We ran r2SCAN on ZnAs₂ (I4₁22, tetragonal) and found that its largest shear thickness coupling k2 is 0.6 %, its largest clamped film e31f is 0.35 C/m² and its largest harvesting figure is 0.68 GPa.